DFT results

DFT (r2SCAN) run on TiVN (titanium vanadium nitride) [P3m1], (11-20)-oriented surface, 8.7 Å film (remark: doubtful) finished: work function φ = 3.22 eV
DD-RSH-CAM run on LiVN2 (lithium vanadium nitride) [I-42d], vanadium-site Sn, 1 in 10 finished: net spin magnetic moment per cell = 1 Bohr magnetons, maximum site-projected spin moment = 0.126 Bohr magnetons
DFT-PBEsol run on In3GaSb4 [I-42m], neutral Ga vacancy, 40-atom cell, from the pure elements (remark: doubtful) finished: E_f = 1.91 eV
hybrid DFT (HSE06) run on Ga3Al2N4P [Cm], Hg substituting for Al (site 1 of 2), 1 in 6 (remark: doubtful: it includes the strain energy of another functional's geometry) finished: substitution energy E_sub = 5.13 eV